First-principles data

Calculations on LaFe3Al9 (C2/m) with r²SCAN yield an Al 3p electron count per atom (filled states) of 2.2 and a centroid of the occupied Al 3p PDOS (EF = 0) of -3.95 eV.